Computed values

Q: What does r²SCAN+rVV10 give for I6InLiRb2 in I4?
A: The ΔH_f is -1.20 eV per atom.

Task: estimate the PBE result for Cl5Cs9I4 in I4/mmm.
Answer: ΔH_f -1.75 eV per atom

Q: What does r2SCAN give for Lu6MgNi2 in Immm?
A: The ΔH_f is -0.22 eV per atom.

Task: estimate the r²SCAN+rVV10 result for MgO6ReSc in P-1.
Answer: ΔH_f -2.58 eV per atom